DFT results

Task: estimate the RPBE//rev-vdW-DF2 result for the reaction Al(hfac)* → Al* + hfac* on Rh(211) (hfac: hexafluoroacetylacetonate) (remark: a much lower path may exist).
Answer: ETS − EIS, with the adsorbed reactant as initial state 1.63 eV

Task: estimate the DFT-r2SCAN result for an O atom (bonded to 1 In and 3 Zn; 3.99 Å from the defect) at an O vacancy holding one H (charge -1; as H on metal; the missing O was bonded to 1 In and 3 Zn; nearest metals In at 1.6 Å, In at 1.8 Å, Zn at 2.0 Å, Zn at 3.6 Å and In at 3.9 Å) in InGaZnO₄ (amorphous, quench rate = 270 K/ps) (remark: not checked against measurements; a learned potential made the glass; metals trap two of the electrons, and in HSE06 such forms are almost never as stable as charge +1; includes a lasting rearrangement of the glass; without the cell's charged background, about 0.2 eV higher per unit of positive charge; with the core hole its sign may differ).
Answer: initial-state contribution to the O 1s binding energy shift from the average over O atoms in the defect-free film -0.14 eV and initial-state contribution to the O 1s binding energy shift, referenced to the same atom with no defect present 0.18 eV

Q: What does r²SCAN-D4//ωB97X-D3(BJ) give for the gas-phase dissociative electron attachment e⁻ + SnHMe3 → SnMe3⁻ + H (remark: not checked against measurements)?
A: The thermodynamic threshold (T = 0 K) is 1.60 eV.

Q: What does scalar-relativistic MP2 give for a pair of neutral Si and Zn atoms in vacuum (lowest electronic state found, relative to the separated-atom limit) (remark: not checked against measurements)?
A: The E_int at R = 1.8 Å is 1.138 eV, the E_int at R = 2 Å is -0.240 eV and the E_int at R = 2.2 Å is -0.683 eV.

Q: What does DD-r²SCAN give for the scandium vacancy (V_Sc) in cubic Sc₂O₃ [Ia3̄] (charge-state-specific ground-state geometry) (remark: not checked against measurements)?
A: The lowest eigenvalue of the elastic dipole tensor in charge state -3, with the Fermi level at the VBM (positive for lattice expansion) is 9.0 eV, the P2 (principal elastic dipole components ordered P1 ≤ P2 ≤ P3, positive = expansive), q = -3, EF = E_VBM is 9.0 eV and the largest principal elastic dipole component, q = -3, Fermi level referenced to and set at the VBM (positive sign for lattice dilation) is 18.0 eV.

Task: estimate the DFT-r2SCAN result for carbon substituting for aluminum neighboring fluorine substituting for oxygen (C_Al–F_O) in α-Al₂O₃ [R3̄c] (charge +2, atom: O with 1 C at 1.31 Å and 1 Al at 2.03 Å, 1.3 Å from the defect).
Answer: net Bader charge on O in the ground state -1.38 e and Bader charge difference Δq of O (defective minus pristine crystal) 0.29 e

Task: estimate the optB88-vdW//r²SCAN+rVV10 result for the reaction RuCpEt(CO)2 → Ru(C5H5)Et(CO)* + CO* (RuCpEt(CO)2 = dicarbonyl(cyclopentadienyl)(ethyl)ruthenium) at a full inhibitor layer of butanethiol (bound by BuSH → C4H9S* + ½ H2; 5.7 per nm²), less one molecule per cell, on clean Ru(0001) (cell footprint 1.57 nm²) (remark: not checked against measurements; the inhibitors move aside, over an unknown barrier).
Answer: reaction energy from the separated reactants to the adsorbed products -0.41 eV

Q: What does transition-state theory on r²SCAN+rVV10 with PBEsol's prefactor give for Cu/Cu(111), single adatom at a B-type step with alternating Cu and Ti edge atoms (remark: this method missed its lab check on barriers; the slab's magnetism may be an artefact; the added element's arrangement is assumed; the prefactor is assumed, and may be tenfold off; only a scale, as the barrier is under 3 kT)?
A: The exchange rate per path for step descent at 25 °C is 2.2e+11 s⁻¹, the exchange rate per path for step descent at 100 °C is 3.4e+11 s⁻¹, the exchange rate per path for step descent at 250 °C is 5.8e+11 s⁻¹ and the exchange rate per path for step descent at 400 °C is 7.7e+11 s⁻¹.